When a neutral Ni antisite on the Pt site (next to 12 Pt) in NiPt3 in #187 (36-atom simulation cell) is calculated with r2SCAN+rVV10 (remark: doubtful: the run may have ended in a false, metastable or unconverged electronic or spin state), the DOS within ~0.4 eV of EF is 1.130 states/eV per atom, the spin polarization ratio near the Fermi energy is -47.63 %, the total spin moment per cell is 18.36 Bohr magnetons and the largest local spin magnetic moment μ_spin is 1.122 Bohr magnetons. When a neutral H interstitial in InLaO in #129 (24-atom cell, chemical potentials of the pure elements) is calculated with PBEsol, the formation enthalpy is -0.14 eV.